At the LDA against the same mixture relaxed again level, Ti9C4 (P31m) (compare: mixture) shows a formation energy with respect to competing phases (LDA) of 68 meV atom⁻¹.